DFT results

CaLa2YBi4 in P2/m by r2SCAN+rVV10 -> ε2^inter(3 eV) 10, ε2^inter(5 eV) 10
cubic RhTa3 in Pm-3n by DFT (r2SCAN) -> ε2^inter(0.5 eV) 87, ε2^inter(0.75 eV) 67, ε2^inter(1 eV) 50, ε2^inter(1.25 eV) 44, ε2^inter(1.5 eV) 42, ε2^inter(2 eV) 40
tetragonal vanadium beryllide in I4/mmm by DFT (r2SCAN) -> ε2^inter(0.5 eV) 46, ε2^inter(0.75 eV) 48, ε2^inter(1 eV) 32, ε2^inter(1.25 eV) 25, ε2^inter(1.5 eV) 19, ε2^inter(2 eV) 16
hexagonal Co2CuPd6 in P-6m2 by DFT (r2SCAN) -> ε2^inter(0.5 eV) 90, ε2^inter(0.75 eV) 61, ε2^inter(1 eV) 44, ε2^inter(1.25 eV) 35, ε2^inter(1.5 eV) 27, ε2^inter(2 eV) 20
ScTiSi in P-62m by DFT (r2SCAN) -> ε2^inter(0.5 eV) 56, ε2^inter(0.75 eV) 35, ε2^inter(1 eV) 29, ε2^inter(1.25 eV) 25, ε2^inter(1.5 eV) 20, ε2^inter(2 eV) 16
rhombohedral La4N2O in R-3m by r2SCAN+rVV10 -> ε2^inter(3 eV) 4.6, ε2^inter(5 eV) 3.9
cubic CuRhScSn in F-43m by DFT (r2SCAN) -> ε2^inter(0.5 eV) 44, ε2^inter(0.75 eV) 24, ε2^inter(1 eV) 12, ε2^inter(1.25 eV) 7.4, ε2^inter(1.5 eV) 23, ε2^inter(2 eV) 14
trigonal Ca2NTl2 in P-3m1 by DFT (r2SCAN) -> ε2^inter(0.5 eV) 17, ε2^inter(0.75 eV) 16, ε2^inter(1 eV) 16, ε2^inter(1.25 eV) 14, ε2^inter(1.5 eV) 20, ε2^inter(2 eV) 12
tetragonal CaMg8Rh4 in I4/mmm by DFT (r2SCAN) -> ε2^inter(0.5 eV) 68, ε2^inter(0.75 eV) 34, ε2^inter(1 eV) 22, ε2^inter(1.25 eV) 18, ε2^inter(1.5 eV) 15, ε2^inter(2 eV) 12
hexagonal GeN2STi4 in P-6m2 by DFT (r2SCAN) -> ε2^inter(3 eV) 11, ε2^inter(5 eV) 9.1
ZrPd8 in I4/mmm by DFT (r2SCAN) -> ε2^inter(3 eV) 19, ε2^inter(5 eV) 6.4
orthorhombic BiMg5Y6 in Immm by DFT (r2SCAN) -> ε2^inter(0.5 eV) 26, ε2^inter(0.75 eV) 26, ε2^inter(1 eV) 27, ε2^inter(1.25 eV) 30, ε2^inter(1.5 eV) 29, ε2^inter(2 eV) 19